DFT results

DFT-r2SCAN run on RbTlBr3 (R-3) finished: computed largest E_g near the Fermi energy = 1.936 eV, computed ε(lowest unoccupied) − ε(highest occupied) = 1.146 eV
DFT-HSE06 run on Al6AsSb5 (C2), substitutional tin on the antimony site (site 2 of 3), 1 of 20 replaced finished: computed largest E_g near the Fermi energy = 1.412 eV, computed ε(lowest unoccupied) − ε(highest occupied) = 0.000 eV
DFT-r2SCAN run on RbTlS (R3m), substitutional barium on the rubidium site, 1 of 12 replaced finished: computed largest E_g near the Fermi energy = 1.373 eV, computed ε(lowest unoccupied) − ε(highest occupied) = 0.365 eV
HISS run on Sc3GaAl4N8 (Cm), substitutional strontium on the scandium site (site 1 of 3), 1 of 6 replaced finished: computed largest E_g near the Fermi energy = 2.319 eV, computed ε(lowest unoccupied) − ε(highest occupied) = 2.319 eV, total magnetic moment per cell = 1 Bohr magnetons, maximum local spin moment = 0.639 Bohr magnetons